crystal	space group	system	method	remark	result
AgAlTeSe	I212121	Se on Te's site, in the growth that favours it most	r2SCAN+rVV10 with HSE06 band edges	-	defect formation enthalpy with the Fermi energy at midgap 0.08 eV
SrGa2As2(001) surface	No. 10	Ga-terminated, with As and Sr beneath, from the bulk band edges	DFT-HSE06	-	E_vac − E_VBM 3.64 eV
Bi12GeO20	I23	Ge vacancy	r2SCAN with HSE06 band edges	-	number of unpaired electrons per defect of charge +3 1; number of unpaired electrons per defect of charge +2 0.00; number of unpaired electrons per defect of charge +1 1; number of unpaired electrons per defect of charge -4 0.00
TiSnO3	No. 11	Ti antisite on the Sn site (Ti_Sn)	r2SCAN+rVV10 with HSE06 band edges	-	number of unpaired electrons per defect of charge +2 0.00; number of unpaired electrons per defect of charge +1 1; number of unpaired electrons per defect of charge -2 2; number of unpaired electrons per defect of charge -3 3
tetragonal rutile tin dioxide	-	F-vacancy pair (F_O–V_Sn)	PBE0	F_O–v_Sn can rearrange into a lower defect; v_Sn(-4) may not be converged; v_Sn can rearrange into a lower defect	binding energy ((F_O-V_Sn)^3- formed from F_O^+ + V_Sn^4-, positive if bound) 2.77 eV
Zr2SiAsTe2	P-4m2	-	r2SCAN+rVV10	-	mean atomic volume 23.3 Å³/atom
ScRhSi(001) surface	No. 62	Sc-terminated, with Si beneath	DFT-r2SCAN	-	mean tensile surface stress (τ11 + τ22)/2 1.0 N/m
HfTi4Bi4	I4/m	(310) surface, ending in Bi over Ti, Bi and Ti	DFT-r2SCAN	-	surface energy γ 0.61 J/m²
chalcopyrite copper aluminum disulfide	-	Al–Cu exchange defect, charge: 0	DFT-r2SCAN	-	energy cost of swapping two nearby atoms 1.47 eV
Cs2LiAl3F12	No. 166	F-site vacancy (V_F), site 18h at 0.14 0.86 0.93	DD-RSH-CAM	-	donor level (0/+) above Ev 10.64 eV; donor level (0/+) below Ec 3.39 eV; acceptor level (−/0) above Ev 11.52 eV; acceptor level (−/0) below Ec 2.50 eV
Ba2CaC6O6N6	No. 148	substitutional Li on the Ca site (Li_Ca), in equilibrium with the phases into which the crystal would decompose	r2SCAN with HSE06 band edges	further charges may be stable	defect formation enthalpy with the Fermi energy at midgap 1.11 eV
zincblende zinc telluride	-	N-vacancy pair (N_Te–V_Zn)	DFT-HSE06	N_Te–v_Zn(+2) can rearrange into a lower defect; the host may rearrange around N_Te–v_Zn(+2); N_Te–v_Zn can rearrange into a lower defect	binding energy ((N_Te-V_Zn)^2+ formed from N_Te^- + V_Zn^0 + 3 h⁺, positive if bound) 0.63 eV